{"compound": "bulk InAs (F-43m) in which 1.56% of the arsenic sites are occupied by germanium (impurity density 2.8×10²⁰ cm⁻³)", "system": "periodic impurity array (q = 0), undoped r2SCAN+rVV10 latt. params., w/o SOC", "method": "r2SCAN meta-GGA", "remark": "the same calculation in HSE06 missed its lab check", "BM shift (undoped host, RBA, same hole density p) [eV]": 0.247, "conductivity effective mass of the undoped host with the same number of holes in the rigid-band model [m_e]": 0.468, "bare plasma energy for the same number of holes in the rigid bands of the undoped host [eV]": 0.904}
{"compound": "In2O3 (Ia-3) with F on 4.17% of the O sites (1.9×10²¹ cm⁻³)", "system": "periodic array of neutral dopants, at the undoped r2SCAN lattice, no spin-orbit coupling", "method": "TASK on r2SCAN geometries", "remark": "the same calculation in HSE06 missed its lab check", "Burstein–Moss shift of the undoped host at the same electron concentration in the rigid-band approximation [eV]": 1.623, "rigid-band conductivity effective mass of the pure host at the same free-electron density [m_e]": 0.461, "unscreened plasma frequency ħω_p (rigid-band model of the undoped host, same electron density) [eV]": 2.39}
{"compound": "Ge-substituted GaAs (F-43m, As-site dopant fraction 6.25%, dopant concentration 1.4×10²¹ cm⁻³)", "system": "neutral dopants on a regular lattice, r2SCAN cell of the dopant-free crystal, SOC off", "method": "r2SCAN meta-GGA", "remark": "the same calculation in HSE06 missed its lab check", "doping-induced increase in optical bandgap [eV]": 0.557, "m*_opt (holes) [m_e]": 0.422, "unscreened plasma frequency [eV]": 2.12}
{"compound": "bulk InAs (F-43m) in which 3.7% of the indium sites are occupied by germanium (impurity density 6.6×10²⁰ cm⁻³)", "system": "periodic impurity array (q = 0), undoped r2SCAN+rVV10 latt. params., w/o SOC", "method": "HSE06 on r2SCAN geometries", "remark": "this method missed its lab check", "Burstein–Moss shift of the undoped host at the same electron concentration in the rigid-band approximation [eV]": 1.514, "rigid-band conductivity effective mass of the pure host at the same free-electron density [m_e]": 0.233, "unscreened plasma frequency ħω_p (rigid-band model of the undoped host, same electron density) [eV]": 1.97}
{"compound": "S-substituted InAs (F-43m, As-site dopant fraction 6.25%, dopant concentration 1.1×10²¹ cm⁻³)", "system": "periodic impurity array (q = 0), undoped r2SCAN+rVV10 latt. params., w/o SOC", "method": "LAK on r2SCAN geometries", "remark": "the same calculation in HSE06 missed its lab check", "Burstein–Moss shift of the undoped host at the same electron concentration in the rigid-band approximation [eV]": 1.425, "rigid-band conductivity effective mass of the pure host at the same free-electron density [m_e]": 0.270, "unscreened plasma frequency ħω_p (rigid-band model of the undoped host, same electron density) [eV]": 2.38}
{"compound": "InGaZnO4 (R3m) with Hf on 25% of the Ga sites (3.1×10²¹ cm⁻³)", "system": "crystal with Ga and Zn in separate layers, periodic array of neutral dopants, at the undoped r2SCAN lattice, no spin-orbit coupling", "method": "TASK on r2SCAN geometries", "remark": "the same calculation in HSE06 missed its lab check", "Burstein–Moss shift of the undoped host at the same electron concentration in the rigid-band approximation [eV]": 1.906, "rigid-band conductivity effective mass of the pure host at the same free-electron density [m_e]": 0.655, "unscreened plasma frequency ħω_p (rigid-band model of the undoped host, same electron density) [eV]": 2.54}
{"compound": "crystalline germanium (Fd-3m) with 8.1×10²⁰ cm⁻³ of aluminum impurities occupying 1.85% of the lattice sites", "system": "periodically repeated neutral dopants, lattice constants fixed at the undoped r2SCAN values, no SOC, L-point conduction band edge", "method": "TASK on r2SCAN geometries", "remark": "the same calculation in HSE06 missed its lab check", "blue shift of the absorption edge of the undoped host at the same hole concentration in jellium [eV]": 0.745, "optical effective mass of the undoped host with the same number of holes in a jellium background [m_e]": 0.275, "unscreened plasma energy of the pristine host with as many holes and a uniform compensating background charge [eV]": 2.02}
{"compound": "Fd-3m Ge with [Tl_Ge] = 1.4×10²¹ cm⁻³ (3.12% of lattice sites)", "system": "periodically repeated neutral dopants, lattice constants fixed at the undoped r2SCAN values, no SOC, L-point conduction band edge", "method": "HSE06 on r2SCAN geometries", "remark": "this method missed its lab check", "blue shift of the absorption edge of the undoped host at the same hole concentration in jellium [eV]": 0.869, "optical effective mass of the undoped host with the same number of holes in a jellium background [m_e]": 0.317, "unscreened plasma energy of the pristine host with as many holes and a uniform compensating background charge [eV]": 2.44}
{"compound": "InGaZnO4 (R3m) with Ti on 25% of the Ga sites (3.1×10²¹ cm⁻³)", "system": "crystal with Ga and Zn in separate layers, periodic array of neutral dopants, at the undoped r2SCAN lattice, no spin-orbit coupling", "method": "LAK on r2SCAN geometries", "remark": "the same calculation in HSE06 missed its lab check; dopant states pin the Fermi level, so the carrier count is an estimate", "Burstein–Moss shift of the undoped host at the same electron concentration in the rigid-band approximation [eV]": 1.551, "rigid-band conductivity effective mass of the pure host at the same free-electron density [m_e]": 0.552, "unscreened plasma frequency ħω_p (rigid-band model of the undoped host, same electron density) [eV]": 2.16}
{"compound": "bulk InAs (F-43m) in which 3.12% of the indium sites are occupied by silicon (impurity density 5.6×10²⁰ cm⁻³)", "system": "periodic impurity array (q = 0), undoped r2SCAN+rVV10 latt. params., w/o SOC", "method": "LAK on r2SCAN geometries", "remark": "the same calculation in HSE06 missed its lab check; the sampled k-points may miss some valleys", "blue shift of the absorption edge of the undoped host at the same electron concentration in jellium [eV]": 1.282, "optical effective mass m*_opt of the dopant-free host with as many extra electrons and a uniform neutralizing background [m_e]": 0.251, "Drude plasma frequency of the pristine host with the same electron concentration and a uniform compensating background [eV]": 1.75}
{"compound": "crystalline germanium (Fd-3m) with 6.8×10²⁰ cm⁻³ of arsenic impurities occupying 1.56% of the lattice sites", "system": "periodically repeated neutral dopants, lattice constants fixed at the undoped r2SCAN values, no SOC, L-point conduction band edge", "method": "LAK on r2SCAN geometries", "remark": "the same calculation in HSE06 missed its lab check; the sampled k-points may miss some valleys", "blue shift of the absorption edge of the undoped host at the same electron concentration in jellium [eV]": 0.363, "optical effective mass m*_opt of the dopant-free host with as many extra electrons and a uniform neutralizing background [m_e]": 0.180, "Drude plasma frequency of the pristine host with the same electron concentration and a uniform compensating background [eV]": 2.29}
{"compound": "aluminum-doped P6₃mc ZnO with 1.39% substitution on the zinc sublattice (5.9×10²⁰ dopant atoms/cm³)", "system": "neutral dopants on a regular lattice, r2SCAN cell of the dopant-free crystal, SOC off", "method": "TASK on r2SCAN geometries", "remark": "the same calculation in HSE06 missed its lab check", "Burstein–Moss shift of the undoped host at the same electron concentration in the rigid-band approximation [eV]": 0.882, "rigid-band conductivity effective mass of the pure host at the same free-electron density [m_e]": 0.398, "unscreened plasma frequency ħω_p (rigid-band model of the undoped host, same electron density) [eV]": 1.43}
{"compound": "bulk InAs (F-43m) in which 1.56% of the arsenic sites are occupied by carbon (impurity density 2.8×10²⁰ cm⁻³)", "system": "periodic impurity array (q = 0), undoped r2SCAN+rVV10 latt. params., w/o SOC", "method": "TASK on r2SCAN geometries", "remark": "the same calculation in HSE06 missed its lab check", "BM shift (undoped host, RBA, same hole density p) [eV]": 0.245, "conductivity effective mass of the undoped host with the same number of holes in the rigid-band model [m_e]": 0.451, "bare plasma energy for the same number of holes in the rigid bands of the undoped host [eV]": 0.922}
{"compound": "heavily germanium-doped In2O3 (Ia-3) with 6.25% indium-site substitution (1.9×10²¹ cm⁻³)", "system": "ordered neutral dopants, site CN = 6 (O neighbors), undoped-host lattice (r2SCAN), site sym. -3, w/o SOC", "method": "LAK on r2SCAN geometries", "remark": "the same calculation in HSE06 missed its lab check; another form is close in energy, and other methods may prefer it", "Burstein–Moss shift of the undoped host at the same electron concentration in the rigid-band approximation [eV]": 1.680, "rigid-band conductivity effective mass of the pure host at the same free-electron density [m_e]": 0.463, "unscreened plasma frequency ħω_p (rigid-band model of the undoped host, same electron density) [eV]": 2.39}
{"compound": "bulk GaAs (F-43m) in which 3.12% of the arsenic sites are occupied by tellurium (impurity density 6.9×10²⁰ cm⁻³)", "system": "neutral dopants on a regular lattice, r2SCAN cell of the dopant-free crystal, SOC off", "method": "TASK on r2SCAN geometries", "remark": "the same calculation in HSE06 missed its lab check; the sampled k-points may miss some valleys", "blue shift of the absorption edge of the undoped host at the same electron concentration in jellium [eV]": 0.710, "optical effective mass m*_opt of the dopant-free host with as many extra electrons and a uniform neutralizing background [m_e]": 0.208, "Drude plasma frequency of the pristine host with the same electron concentration and a uniform compensating background [eV]": 2.13}
{"compound": "Ge-substituted GaAs (F-43m, Ga-site dopant fraction 6.25%, dopant concentration 1.4×10²¹ cm⁻³)", "system": "neutral dopants on a regular lattice, r2SCAN cell of the dopant-free crystal, SOC off", "method": "LAK on r2SCAN geometries", "remark": "the same calculation in HSE06 missed its lab check; the sampled k-points may miss some valleys", "blue shift of the absorption edge of the undoped host at the same electron concentration in jellium [eV]": 0.743, "optical effective mass m*_opt of the dopant-free host with as many extra electrons and a uniform neutralizing background [m_e]": 0.248, "Drude plasma frequency of the pristine host with the same electron concentration and a uniform compensating background [eV]": 2.76}
{"compound": "SnO2 (P42/mnm) with F on 2.08% of the O sites (1.1×10²¹ cm⁻³)", "system": "periodic array of neutral dopants, at the undoped r2SCAN lattice, no spin-orbit coupling", "method": "r2SCAN meta-GGA", "remark": "the same calculation in HSE06 missed its lab check", "Burstein–Moss shift of the undoped host at the same electron concentration in the rigid-band approximation [eV]": 1.486, "rigid-band conductivity effective mass of the pure host at the same free-electron density [m_e]": 0.405, "unscreened plasma frequency ħω_p (rigid-band model of the undoped host, same electron density) [eV]": 1.98}
{"compound": "tin-doped P6₃mc GaN with 1.39% substitution on the gallium sublattice (6.1×10²⁰ dopant atoms/cm³)", "system": "neutral dopants on a regular lattice, r2SCAN cell of the dopant-free crystal, SOC off", "method": "LAK on r2SCAN geometries", "remark": "the same calculation in HSE06 missed its lab check", "Burstein–Moss shift of the undoped host at the same electron concentration in the rigid-band approximation [eV]": 1.049, "rigid-band conductivity effective mass of the pure host at the same free-electron density [m_e]": 0.373, "unscreened plasma frequency ħω_p (rigid-band model of the undoped host, same electron density) [eV]": 1.50}
{"compound": "Si-doped InGaZnO4 (R3m, 11.1% of Ga sites substituted, 1.4×10²¹ cm⁻³)", "system": "ordered uncharged dopants in a crystal with separate gallium and zinc layers, r2SCAN-optimized lattice of the undoped material, spin-orbit effects ignored", "method": "TASK on r2SCAN geometries", "remark": "the same calculation in HSE06 missed its lab check", "Burstein–Moss shift of the undoped host at the same electron concentration in the rigid-band approximation [eV]": 1.265, "rigid-band conductivity effective mass of the pure host at the same free-electron density [m_e]": 0.476, "unscreened plasma frequency ħω_p (rigid-band model of the undoped host, same electron density) [eV]": 1.99}
{"compound": "InAs (F-43m) with Ge on 6.25% of the In sites (1.1×10²¹ cm⁻³)", "system": "periodic array of neutral dopants, at the undoped r2SCAN+rVV10 lattice, no spin-orbit coupling", "method": "TASK on r2SCAN geometries", "remark": "the same calculation in HSE06 missed its lab check; the sampled k-points may miss some valleys", "blue shift of the absorption edge of the undoped host at the same electron concentration in jellium [eV]": 1.498, "optical effective mass m*_opt of the dopant-free host with as many extra electrons and a uniform neutralizing background [m_e]": 0.272, "Drude plasma frequency of the pristine host with the same electron concentration and a uniform compensating background [eV]": 2.38}
{"compound": "Ge (Fd-3m) with Te on 1.56% of the Ge sites (6.8×10²⁰ cm⁻³)", "system": "periodic array of neutral dopants, at the undoped r2SCAN lattice, no spin-orbit coupling, conduction band edge taken at L", "method": "LAK on r2SCAN geometries", "remark": "the same calculation in HSE06 missed its lab check", "Burstein–Moss shift of the undoped host at the same electron concentration in the rigid-band approximation [eV]": 0.486, "rigid-band conductivity effective mass of the pure host at the same free-electron density [m_e]": 0.215, "unscreened plasma frequency ħω_p (rigid-band model of the undoped host, same electron density) [eV]": 2.96}
{"compound": "crystalline germanium (Fd-3m) with 6.8×10²⁰ cm⁻³ of phosphorus impurities occupying 1.56% of the lattice sites", "system": "periodically repeated neutral dopants, lattice constants fixed at the undoped r2SCAN values, no SOC, L-point conduction band edge", "method": "TASK on r2SCAN geometries", "remark": "the same calculation in HSE06 missed its lab check", "Burstein–Moss shift of the undoped host at the same electron concentration in the rigid-band approximation [eV]": 0.540, "rigid-band conductivity effective mass of the pure host at the same free-electron density [m_e]": 0.166, "unscreened plasma frequency ħω_p (rigid-band model of the undoped host, same electron density) [eV]": 2.38}
{"compound": "InGaZnO4 (R3m) with Al on 11.1% of the Zn sites (1.4×10²¹ cm⁻³)", "system": "crystal with Ga and Zn in separate layers, periodic array of neutral dopants, at the undoped r2SCAN lattice, no spin-orbit coupling", "method": "HSE06 on r2SCAN geometries", "remark": "this method missed its lab check", "Burstein–Moss shift of the undoped host at the same electron concentration in the rigid-band approximation [eV]": 1.341, "rigid-band conductivity effective mass of the pure host at the same free-electron density [m_e]": 0.455, "unscreened plasma frequency ħω_p (rigid-band model of the undoped host, same electron density) [eV]": 2.03}
{"compound": "R3m InGaZnO4 with F substituted for 1.56% of the O atoms (7.7×10²⁰ cm⁻³)", "system": "crystal with Ga and Zn in separate layers, periodic array of neutral dopants, site beside 1 Ga and 3 Zn, at the undoped r2SCAN lattice, site symmetry 3m, no spin-orbit coupling", "method": "r2SCAN meta-GGA", "remark": "the same calculation in HSE06 missed its lab check; another form is close in energy, and other methods may prefer it", "Burstein–Moss shift of the undoped host at the same electron concentration in the rigid-band approximation [eV]": 1.005, "rigid-band conductivity effective mass of the pure host at the same free-electron density [m_e]": 0.391, "unscreened plasma frequency ħω_p (rigid-band model of the undoped host, same electron density) [eV]": 1.64}
{"compound": "Si-substituted InAs (F-43m, In-site dopant fraction 6.25%, dopant concentration 1.1×10²¹ cm⁻³)", "system": "periodic impurity array (q = 0), undoped r2SCAN+rVV10 latt. params., w/o SOC", "method": "TASK on r2SCAN geometries", "remark": "the same calculation in HSE06 missed its lab check; the sampled k-points may miss some valleys", "blue shift of the absorption edge of the undoped host at the same electron concentration in jellium [eV]": 1.499, "optical effective mass m*_opt of the dopant-free host with as many extra electrons and a uniform neutralizing background [m_e]": 0.272, "Drude plasma frequency of the pristine host with the same electron concentration and a uniform compensating background [eV]": 2.38}
{"compound": "S-substituted InP (F-43m, P-site dopant fraction 6.25%, dopant concentration 1.2×10²¹ cm⁻³)", "system": "periodic impurity array (q = 0), undoped r2SCAN+rVV10 latt. params., w/o SOC", "method": "r2SCAN meta-GGA", "remark": "the same calculation in HSE06 missed its lab check; the sampled k-points may miss some valleys", "blue shift of the absorption edge of the undoped host at the same electron concentration in jellium [eV]": 1.107, "optical effective mass m*_opt of the dopant-free host with as many extra electrons and a uniform neutralizing background [m_e]": 0.300, "Drude plasma frequency of the pristine host with the same electron concentration and a uniform compensating background [eV]": 2.37}
{"compound": "β-phase Ga2O3 (C2/m) doped on Ga sites to Sn/(Sn + Ga) = 2.5 at.% (9.5×10²⁰ Sn atoms/cm³)", "system": "charge-neutral periodic doping, site bonded to 6 oxygen atoms, cell fixed to the undoped r2SCAN lattice, no spin-orbit interaction", "method": "TASK on r2SCAN geometries", "remark": "the same calculation in HSE06 missed its lab check", "Burstein–Moss shift of the undoped host at the same electron concentration in the rigid-band approximation [eV]": 0.982, "rigid-band conductivity effective mass of the pure host at the same free-electron density [m_e]": 0.438, "unscreened plasma frequency ħω_p (rigid-band model of the undoped host, same electron density) [eV]": 1.73}
{"compound": "heavily hydrogen-doped In2O3 (Ia-3) with 4.17% oxygen-site substitution (1.9×10²¹ cm⁻³)", "system": "neutral dopants on a regular lattice, r2SCAN cell of the dopant-free crystal, SOC off", "method": "LAK on r2SCAN geometries", "remark": "the same calculation in HSE06 missed its lab check", "Burstein–Moss shift of the undoped host at the same electron concentration in the rigid-band approximation [eV]": 1.680, "rigid-band conductivity effective mass of the pure host at the same free-electron density [m_e]": 0.463, "unscreened plasma frequency ħω_p (rigid-band model of the undoped host, same electron density) [eV]": 2.39}
{"compound": "ZnO:Si (P63mc, [Si] = 2.6×10²¹ cm⁻³, 6.25% of Zn sites)", "system": "neutral dopants on a regular lattice, r2SCAN cell of the dopant-free crystal, SOC off", "method": "LAK on r2SCAN geometries", "remark": "the same calculation in HSE06 missed its lab check", "Burstein–Moss shift of the undoped host at the same electron concentration in the rigid-band approximation [eV]": 2.721, "rigid-band conductivity effective mass of the pure host at the same free-electron density [m_e]": 0.697, "unscreened plasma frequency ħω_p (rigid-band model of the undoped host, same electron density) [eV]": 3.24}
{"compound": "InAs (F-43m) with Ge on 6.25% of the As sites (1.1×10²¹ cm⁻³)", "system": "periodic array of neutral dopants, at the undoped r2SCAN+rVV10 lattice, no spin-orbit coupling", "method": "LAK on r2SCAN geometries", "remark": "the same calculation in HSE06 missed its lab check", "doping-induced increase in optical bandgap [eV]": 0.435, "m*_opt (holes) [m_e]": 0.497, "unscreened plasma frequency [eV]": 1.76}
{"compound": "GaAs (F-43m) with Ge on 1.56% of the Ga sites (3.4×10²⁰ cm⁻³)", "system": "periodic array of neutral dopants, at the undoped r2SCAN lattice, no spin-orbit coupling", "method": "TASK on r2SCAN geometries", "remark": "the same calculation in HSE06 missed its lab check; the sampled k-points may miss some valleys", "blue shift of the absorption edge of the undoped host at the same electron concentration in jellium [eV]": 0.584, "optical effective mass m*_opt of the dopant-free host with as many extra electrons and a uniform neutralizing background [m_e]": 0.188, "Drude plasma frequency of the pristine host with the same electron concentration and a uniform compensating background [eV]": 1.59}
{"compound": "ZnO (P63mc) with Sb on 1.39% of the Zn sites (5.9×10²⁰ cm⁻³)", "system": "periodic array of neutral dopants, at the undoped r2SCAN lattice, site symmetry 3m, no spin-orbit coupling", "method": "LAK on r2SCAN geometries", "remark": "the same calculation in HSE06 missed its lab check; another form is close in energy, and other methods may prefer it", "Burstein–Moss shift of the undoped host at the same electron concentration in the rigid-band approximation [eV]": 0.923, "rigid-band conductivity effective mass of the pure host at the same free-electron density [m_e]": 0.398, "unscreened plasma frequency ħω_p (rigid-band model of the undoped host, same electron density) [eV]": 1.43}